## La2Ir2RhHg (space group C2/m)
optB88-vdW results
remark: doubtful: it includes the strain energy of another functional's geometry
ΔH_mix relative to La₂Rh₃Hg (R3̄m) and La₂Ir₃Hg (R3̄m): -4.360 meV per atom